According to HSE06 on r2SCAN geometries, an O atom (neighbours Ga at 1.84 Å (which has 3 O), Ga at 1.88 Å (4 O), Zn at 2.05 Å (4 O); 2.51 Å from the defect) at an O vacancy (charge +1; the missing O was bonded to 1 Ga and 3 Zn; nearest metals Ga at 1.7 Å, Zn at 2.0 Å, Zn at 2.6 Å, Zn at 2.8 Å and Ga at 3.2 Å) in amorphous Ga-Zn oxide (Ga:Zn = 1:5) (remark: a learned potential made the glass; this form is never the stable one in HSE06) has a spin-up minus spin-down s-electron count in the atomic PAW sphere of 0.005 electrons and an on-site p spin magnetisation within the PAW radius of 0.084 electrons.

According to HSE06 on r2SCAN geometries, a Ga atom (bonded to 4 O; 3.48 Å from the defect) at interstitial H (charge -1; as H on metal; nearest metals Ga at 1.6 Å, In at 2.1 Å, Zn at 2.9 Å, Zn at 3.4 Å and Zn at 3.4 Å) in amorphous 1:2:1 indium-gallium-zinc oxide (remark: such values missed their lab check; a learned potential made the glass; usually not the lowest form at this charge; includes a lasting rearrangement of the glass; the sign means little, as η is near 1) has a C_Q(⁷¹Ga) of 18.6 MHz.